Calculated properties

We ran r2SCAN+rVV10 on ordered CdPbAs1.5P0.5 in C2 (remark: the crystal is unstable) and found that its energy to give off solid Cd is -1.3 eV per Cd atom.